Simulation summary

Within PBE0, ScInN2 (P-4m2) is found to have an energy of mixing from InN and ScN in the F-43m structure of -2.066 meV/atom.